Simulation summary

## nickel monoaluminide (Pm-3m), ledge along [1-10] on the (110)-oriented surface, (3 3 -1) vicinal, 8.6 Å terraces, step height 1 layer, no reconstruction, 2nd-lowest-energy edge termination (PBEsol, midpoint μ), min. CN = 7 at Ni, Al deficit 0.5 atoms/period vs bulk + terraces
LDA on rescaled PBEsol geometries results
remark: the same calculation in r2SCAN+rVV10 missed its lab check
step formation energy per period at chemical potentials midway between the elemental limits: 959 meV
step line energy at the midpoint of the chemical potential range bounded by the pure elements: 239.1 meV/Å
step energy per repeat unit under Ni-rich conditions (Δμ_Ni = 0 relative to elemental Ni): 604 meV
step energy per repeat unit under Al-rich conditions (Δμ_Al = 0 relative to elemental Al): 1314 meV

## nickel disilicide, close-packed B-type step (triangular microfacet) on the (111) surface, fluorite structure, unreconstructed, terrace ending in a whole Si-Ni-Si layer, one layer high, from the vicinal (331) surface with terraces 7.7 Å wide, second lowest-energy edge termination in PBEsol at midway chemical potentials, whose least coordinated atom is Ni with 4 neighbours, with 1 fewer Si atom per period than the crystal and its terraces would have
LDA on rescaled PBEsol geometries results
remark: the same calculation in r2SCAN+rVV10 missed its lab check
step formation energy per period at chemical potentials midway between the elemental limits: 914 meV
step line energy at the midpoint of the chemical potential range bounded by the pure elements: 241.1 meV/Å
step energy per repeat unit under Ni-rich conditions (Δμ_Ni = 0 relative to elemental Ni): 569 meV
step energy per repeat unit under Si-rich conditions (Δμ_Si = 0 relative to elemental Si): 1259 meV

## titanium nitride (Fm-3m), triangular-microfaceted close-packed step (B step) between N-terminated (111) terraces, unreconstructed single-layer step, vicinal (331) surface, terrace width 6.0 Å, most stable edge termination in PBEsol at mid-range chemical potentials, lowest-coordinated atom 3-fold N, deficit of 0.67 N atoms per period relative to bulk plus terraces
DFT-PBEsol results
remark: the same calculation in r2SCAN+rVV10 missed its lab check; the unreconstructed terrace may be unstable against steps
step formation energy per period at chemical potentials midway between the elemental limits: -441 meV
step line energy at the midpoint of the chemical potential range bounded by the pure elements: -148.2 meV/Å
step energy per repeat unit under Ti-rich conditions (Δμ_Ti = 0 relative to elemental Ti): -1737 meV
step energy per repeat unit under N-rich conditions (Δμ_N = 0 relative to elemental N): 854 meV

## Mo (Im-3m), step along [010] on the (100) surface, unreconstructed, one layer high, from the vicinal (501) surface with terraces 7.8 Å wide
r²SCAN+rVV10 on rescaled PBEsol geometries results
remark: this method missed its lab check; not converged with the slab's thickness or the k-mesh
formation energy per step-edge period: 14 meV
step energy per unit length: 4.4 meV/Å

## copper (Fm-3m), ledge along [010] on the (100)-oriented surface, vicinal model: unreconstructed (401), single-height steps, terrace width = 7.1 Å
LDA on rescaled PBEsol geometries results
remark: the same calculation in r2SCAN+rVV10 missed its lab check
formation energy per step-edge period: 333 meV
step energy per unit length: 94.5 meV/Å

## iridium (Fm-3m), {100}-microfaceted close-packed step (A step) on the (111) surface, vicinal model: unreconstructed (223), single-height steps, terrace width = 11.0 Å
DFT-PBEsol results
remark: the same calculation in r2SCAN+rVV10 missed its lab check
formation energy per step-edge period: 720 meV
step energy per unit length: 265.6 meV/Å

## ruthenium aluminide (Pm-3m), step along [010] on the Al-terminated (100) surface, (401) vicinal model, 11.9 Å terrace width, non-reconstructed one-layer step, energetically preferred edge termination in PBEsol halfway between the chemical potential limits, 6-coordinate Al as its lowest-coordinated atom, aluminum surplus of 0.5 atoms per edge repeat referenced to crystal and terraces
LDA on rescaled PBEsol geometries results
remark: the same calculation in r2SCAN+rVV10 missed its lab check
step formation energy per period at chemical potentials midway between the elemental limits: 945 meV
step line energy at the midpoint of the chemical potential range bounded by the pure elements: 319.3 meV/Å
step energy per repeat unit under Ru-rich conditions (Δμ_Ru = 0 relative to elemental Ru): 1259 meV
step energy per repeat unit under Al-rich conditions (Δμ_Al = 0 relative to elemental Al): 631 meV